DFT results

Q: What does r²SCAN with half a core hole give for an O atom (neighbours Ga at 1.87 Å (which has 4 O), Zn at 1.96 Å (4 O), In at 2.04 Å (5 O)) in a-InGaZnO4 at a low density of 5.24 g/cm³ (defect-free quenched configuration #3, spectral broadening 1 eV, measured ZnO peak used as the energy calibration standard) (remark: not checked against measurements; a learned potential made the glass)?
A: The σ_peak of the O K-edge absorption (single peak) is 1.22 Mb.